DFT results

Within ωB97M-V//ωB97X-D3(BJ), gaseous SiMe(NMe2)3 (name: tris(dimethylamino)(methyl)silane) (remark: not checked against measurements) is found to have a vertical ionization energy of 7.97 eV and an adiabatic ionization energy of 7.29 eV.
the reaction Ir(EtCp)(chd)(g) + 13 NH3(g) → Ir(s) + 13 HCN(g) + 43/2 H2(g) (chd: 1,3-cyclohexadiene) was studied in optB88-vdW//rev-vdW-DF2 (remark: this method missed its lab check, putting depositions too far uphill), where its electronic reaction energy equals 26.07 eV, its reaction free energy with each gas at 1 bar (200 °C) equals 7.83 eV, its reaction free energy with each gas at 1 bar (300 °C) equals 5.07 eV and its reaction free energy with each gas at 1 bar (400 °C) equals 2.25 eV.
Within rev-vdW-DF2, Mo in place of one Si atom 0.3 Å below the Si-terminated C49-TiSi2(021) surface (axes a < c < b) (remark: this method missed its lab check on pure metals; the real surface would probably be partly covered by its own adatoms) is found to have a substitution energy (Mo taken from solid Mo, Si returned to solid Si) of 1.95 eV and a segregation energy (from the like site 5.1 Å deep, negative if this site is favored) of -0.23 eV.
An O atom (bonded to 3 In; 2.99 Å from the defect) at an O vacancy holding one H (charge -1; as H on metal; the missing O was bonded to 2 In and 1 Ga; nearest metals In at 1.7 Å, In at 1.8 Å, In at 2.1 Å, In at 3.0 Å and In at 3.6 Å) in amorphous InGaZnO_x (In/Ga/Zn molar ratio 4/1/1) was studied in LAK on r²SCAN geometries (remark: such values missed their lab check; a learned potential made the glass; it may ionize in a larger cell; metals trap two of the electrons, and in HSE06 such forms are almost never as stable as charge +1), where its quadrupole coupling C_Q of ¹⁷O equals 5.17 MHz.
3.2 Cl atoms/nm² at the interface between CsCl-type RuAl(110) and CsCl-type RuAl(110) (stacking from bottom to top, close-packed rows parallel) was studied in r²SCAN + Landauer transport (remark: this method missed its lab check on sharp joins of pure metals; an idealized interface; it has moments that may be an artifact), where its specific resistance equals 0.828 fΩ m², its mean electron reflection probability equals 52.9 % and its Landauer conductance per area equals 0.6394 ×10¹⁵ S/m².
β-LiAl (space group Fd-3m) was studied in r²SCAN (remark: not checked against measurements), where its share of the projected density of states at the Fermi level (Li s orbitals) equals 28 %, its share of the projected density of states at the Fermi level (Li p orbitals) equals 2 %, its share of the projected density of states at the Fermi level (Al s orbitals) equals 28 %, its share of the projected density of states at the Fermi level (Al p orbitals) equals 39 % and its share of the projected density of states at the Fermi level (Al d orbitals) equals 3 %.
Within GGA-PBEsol, the band of the skeletal bend at N bonded to two C and Hf (mixed with the skeletal bend at Hf bonded to Ge and three N; the 2nd highest in wavenumber of 3 such; one mode per cell) at the reacting site after the step Ge-H* + Hf(NEtMe)4 → Ge-Hf(NEtMe)3* + HNEtMe on Ge(100)-(2×1), with one H on each dimer atom (1.3 nm² cell) (remark: not checked against measurements; the product may have lower forms; rough, from few k-points) is found to have an infrared intensity (per cell, summed over both in-plane directions) of 2.4 km/mol.
Ruthenium in an interstitial position in LiNbO3-type LiTaO₃ was studied in DD-RSH-CAM (remark: a lower state may be missing; this method missed its lab check on levels), where its zero phonon line (hole capture at charge +2) equals 3.62 eV, its relaxation energy (hole capture at charge +2) equals 1.21 eV, its mean phonon energy (hole capture at charge +2) equals 71 meV, its lower bound on the Huang Rhys factor (hole capture at charge +2) equals 17.0, its classical barrier to nonradiative capture (hole capture at charge +2) equals 1.20 eV and its emission peak if radiative (hole capture at charge +2) equals 2.41 eV.
Within rev-vdW-DF2, Ga in place of one Mo atom 4.6 Å below the Mo(100) surface (remark: this method missed its lab check on pure metals; run without spin, though it may be magnetic) is found to have a substitution energy (Ga taken from gaseous GaH3 minus 3/2 H2, Mo returned to solid Mo) of -1.19 eV.
An O atom (bonded to 1 In and 2 Ga; to 1 In and 3 Ga without the defect; 2.89 Å from the defect) at interstitial H (charge +1; as a hydroxyl; nearest metals Zn at 2.5 Å, Ga at 2.7 Å, In at 2.8 Å, Zn at 2.9 Å and Zn at 3.0 Å) in amorphous InGaZnO4 of low density (5.53 g/cm³) was studied in HSE06 on r²SCAN geometries (remark: such values missed their lab check; a learned potential made the glass), where its quadrupole coupling C_Q of ¹⁷O equals 4.24 MHz.
An O atom (bonded to 3 In and 1 Zn; 2.36 Å from the defect) at an O vacancy (charge 0; the missing O was bonded to 3 In; nearest metals In at 2.0 Å, Zn at 2.2 Å, In at 2.4 Å, In at 2.5 Å and In at 2.9 Å) in amorphous InGaZnO_x (In/Ga/Zn molar ratio 5/1/3) was studied in r²SCAN (remark: not checked against measurements; a learned potential made the glass; the structure isn't a minimum in HSE06; it may ionize in a larger cell; with the core hole its sign may differ), where its initial-state O 1s binding-energy shift (relative to its element's mean in the defect-free film) equals 0.15 eV and its initial-state O 1s binding-energy shift (relative to the same atom without the defect) equals 0.46 eV.
N on Al's site in wurtzite AlN (space group P63mc) (net spin 0 μB at charge 0 and 1 μB at charge -1, in a metastable form at charge -1) was studied in HSE06, where its mass-weighted displacement ΔQ between the charge states (0/-1) equals 3.52 amu^½ Å and its largest displacement of an atom between the charge states (0/-1) equals 0.57 Å.